Simulation summary

La2NiO6Sn (P21/c), biaxially strained by +0.5% in the (001) plane; r²SCANh; total magnetic moment per atom 0.20 μB/atom